We ran r2SCAN+rVV10 on W7Co in C2/m (lattice parameters set to W7Mo values) and found that its N(E) within ~0.2 eV of EF is 0.465 states/eV per atom, its spin polarisation in the vicinity of the Fermi level is -6.09 % and its largest single-site spin moment (m_max) is 1.941 Bohr magnetons.